Simulation summary

Compound & Space group & Case & Functional & Remark & Result \\
\hline
Ti(CH₃)Cl₃ + SiH₂Cl₂ → TiCl₄ + SiH₂ClCH₃ (gas-phase ligand exchange) & - & - & CCSD(T)//ωB97X-D3(BJ) & not checked against measurements & reaction enthalpy at 298 K -69.6 kJ/mol \\
antipolar orthorhombic (Pbca) Hf0.5Zr0.5O2 with La on 6.25% of the cation sites and compensating vacancies on 1.56% of the O sites & - & clamped to the polar phase's (111) plane at +2% biaxial strain, in its own lowest orientation, one quasi-random Hf15Zr15La2O63 cell & DFT-PBEsol & not checked against measurements & shortest edge of the pseudocubic cell 5.083 Å; middle edge of the pseudocubic cell 5.134 Å; longest edge of the pseudocubic cell 5.299 Å \\
Ti(CH₃)Cl₃* → Ti(CH₃)Cl₂* + Cl* on the Si-terminated C54-TiSi₂(111) surface & - & - & harmonic transition-state theory on r²SCAN+rVV10//rev-vdW-DF2 & the same calculation in rev-vdW-DF2 missed its lab check on barriers; a pose that displaces a surface atom is lower & log10 of the backward rate constant in s⁻¹ (300 °C, per site at unit coverages) 8.3 \\
reaction [In(C₄H₄O₆)(H₂O)₄]⁺ ⇌ [In(C₄H₄O₆)(OH)(H₂O)₂] + H₂O + H⁺ in aqueous solution & - & ligand, in any protonation state: L-tartrate & r²SCAN-D4/SMD//B3LYP-D4 with no outer waters and a literature proton hydration energy & the same calculation in ωB97M-V/SMD missed its lab check; the method's mean absolute error on like measurements is 4.0 log units & pKa at 25 °C 1.7 \\
Ir(CH₂CHCH₂)(a) → Ir(CH₂CHCH)(a) + H(a) on IrAl(110)-Al/Ir & - & - & optB88-vdW//rev-vdW-DF2 & the same calculation in rev-vdW-DF2 missed its lab check & activation barrier from the adsorbed reactant 0.89 eV \\
model SiOCH: methylated a-SiO₂, 2.8 Si-CH₃ nm⁻², 1.4 OH nm⁻² & - & reaction O-H* + Ru(EtCp)2 → O-Ru(EtCp)* + EtCpH (Ru(EtCp)2 = bis(ethylcyclopentadienyl)ruthenium) at a full inhibitor layer of butyltrihydroxysilane (bound by Si(nBu)(OH)3 → SiC4H11O3* + H*; 2.8 per nm²), 1.45 nm² cell, gas at 10 Pa & transition-state theory on optB88-vdW//r²SCAN+rVV10 & not checked against measurements; a higher saddle may lie on the way; a lower path may exist; one patch of a glass that a learned potential made; the slab may have a lower form; with estimated vibrations & log10 of the net rate per site in s⁻¹, ignoring competing reactions (150 °C) -36.9; log10 of the net rate per site in s⁻¹, ignoring competing reactions (250 °C) -30.1; log10 of the net rate per site in s⁻¹, ignoring competing reactions (350 °C) -25.4 \\
hydroxyl-terminated monoclinic HfO₂(1̄11) with 2.3 terminal and 2.3 bridged OH per nm² & - & band of the O-H stretch of hydrogen-bonded OH bonded to two Hf (3 modes per cell), 1.3 nm² cell & r²SCAN+rVV10 & - & mean length of the stretching bonds 0.997 Å; Cartesian force constant between the bond's two atoms (along the bond) 34.0 eV/Å²; hydrogen-bond length from H to O 1.73 Å \\
Σ73 (11 -3 4)[11-2] symmetric tilt grain boundary in bcc Ta & - & - & DFT (r2SCAN) & a lower structure may exist; may depend on the cell's size & radius of the largest interstitial hole, to the nearest nucleus 2.27 Å \\
rutile-structured TiO₂ with 2 aluminum substituted for titanium and 1 missing oxygen atom per 16 formula units & - & lowest arrangement found, (110) film clamped to the lattice of MoO2, space group P1, the ideal rutile cell's axes a ≤ b, single domain at 0 K and fixed strain & DFT-PBEsol & the same calculation in r2SCAN+rVV10 missed its lab check; the rutile cell can't hold a distortion that may lower it; functionals disagree on whether it's polar; for one orientation of the dopants; the cell is polar, so this may be a frozen ferroelectric's response; r2SCAN+rVV10 missed a lab check of how strain shifts anatase's soft mode; undoped rutile TiO2 comes out much too soft & polarization induced by 1 MV/cm (normal to the film, in the softer sense) 5.68 μC/cm²; energy density stored at 1 MV/cm (normal to the film, in the softer sense) 2.77 J/cm³ \\
gaseous GeMe3(OAc) & - & name: (acetato)trimethylgermane & B2GP-PLYP-D3(BJ)//ωB97X-D3(BJ) & not checked against measurements; the ion is at best metastable & adiabatic electron affinity (the anion is in loosely held pieces) -0.77 eV; anion vertical detachment energy (the anion is in loosely held pieces) 2.97 eV \\
gaseous MoClBr4 & - & name: tetrabromochloromolybdenum & ωB97M-V//ωB97X-D3(BJ) & - & change in the anion's energy on relaxing from the neutral's geometry -0.77 eV \\
gaseous IrCl2(OH) & - & name: dichloro(hydroxo)iridium & binary-encounter-Bethe (BEB) theory on Hartree-Fock orbitals with an ωB97M-V threshold & not checked against measurements; Hartree-Fock's electronic state may differ from DFT's; a ground state's spin is unsure & total electron-impact ionization cross section at 10 eV 0.0813 Å²; total electron-impact ionization cross section at 12 eV 0.413 Å²; total electron-impact ionization cross section at 15 eV 1.54 Å²; total electron-impact ionization cross section at 20 eV 4.35 Å²; total electron-impact ionization cross section at 30 eV 8.38 Å²; total electron-impact ionization cross section at 50 eV 11.8 Å² \\
the gas-phase dissociation CCl2⁻ → CCl + Cl⁻ & - & - & ωB97M-V//ωB97X-D3(BJ) & not checked against measurements & dissociation energy at 0 K 1.30 eV \\
manganese at the (112̄1)[11̄00] symmetric tilt grain boundary in hcp ruthenium & - & substituting on the most open Ru site, one solute atom per 0.84 nm² & DFT (r2SCAN) & this method missed its lab check & segregation energy from a substitutional site in bulk Ru (negative if bound) -0.36 eV \\
iridium & Fm3̄m, no. 225 & (3 1̄ 1) face, unreconstructed, vicinal to (100) & r²SCAN+rVV10 on rescaled PBEsol geometries & not checked against measurements & surface energy 3.5 J/m² \\
gas-phase dissociative ionization e⁻ + isoprene → CH3C(CH2)CCH2⁺ + H + 2 e⁻ & - & parent molecule: 2-methyl-1,3-butadiene & r²SCAN-D4//ωB97X-D3(BJ) & - & thermochemical threshold energy at 0 K 11.41 eV \\